Simulation summary

With r2SCAN, we obtain for Ca₂Ga₃Ir₄Zn in No. 115 an atomic volume of 18.0 Å³ per atom.
With r2SCAN+D3(BJ), we obtain for HNSr₂ in No. 227 a directional harmonic mean hole mass ⟨1/mh*⟩⁻¹ of 4.643 mₑ.
Calculations on Si2H4O2SSe in Pc (on the lattice of Ge2H4O2SSe) with DSH yield a calculated band gap of 5.56 eV.
With MACE-MPA-0 (machine-learned potential), we obtain for Ni2AgCuAl6 in P3m1 (+1.5% shear strain between [0001] and [11-20]) a strain energy of 0.629 meV atom⁻¹ and a shear stress τ of 0.895 GPa.
With HLE17, we obtain for Bi2AlS4I in C2/m (remark: doubtful) a directional harmonic mean hole mass ⟨1/mh*⟩⁻¹ of 1.081 mₑ.
Calculations on InMgRhZr in No. 216 with SevenNet-0 (machine-learned potential) yield a longitudinal wave speed cL in a polycrystal of 4.393 km s⁻¹, a vt (polycrystal) of 1.402 km s⁻¹ and a Debye temperature derived from elastic moduli of 179.5 K.
With PBEsol+SOC, we obtain for MoP in No. 187 (+2% biaxial strain parallel to (112̄0)) a DOS within ~0.2 eV of EF of 0.398 states/eV per atom, an average electron speed at the Fermi level of 6.137 10⁵ m/s, a strain energy of 16.83 meV atom⁻¹ and a mean biaxial stress (tension positive) of 9.277 GPa.
Calculations on CoTa in No. 221 with r2SCAN+SOC (remark: not the ground state) yield a DOS within ~0.2 eV of EF of 0.307 states/eV per atom, a largest on-site spin moment of 1.639 μ_B and a magnitude of the largest atomic orbital magnetic moment of 0.093 μ_B.